First-principles data

Ga1 Ge1 Ir2 Sr2 in P4mm by DFT-r2SCAN -> formation enthalpy -0.65 eV/atom
Ag2 Ca1 S1 Se3 Si1 in P1 by DFT-HSE06 -> formation enthalpy -0.83 eV/atom
Ga2 Sr1 in I4₁/amd by DFT-HSE06 (remark: doubtful: it includes the strain energy of another functional's geometry) -> formation enthalpy -0.49 eV/atom
Cd2 S4 Se1 Zn3 in I4̄m2 by AM05 -> formation enthalpy -0.66 eV/atom
Cd1 Cl6 Na2 Sr1 in Fm3̄m by DFT-PBEsol -> formation enthalpy -1.65 eV/atom
In1 Ni6 W1 in P4/mmm by SCAN (remark: doubtful: it includes the strain energy of another functional's geometry) -> formation enthalpy -0.05 eV/atom
Ba1 K1 O6 Ta2 in Fm3̄m by DFT-PBEsol -> formation enthalpy -2.90 eV/atom
Fe1 Nb11 in Immm by SevenNet-0 (machine-learned potential) -> formation enthalpy 0.04 eV/atom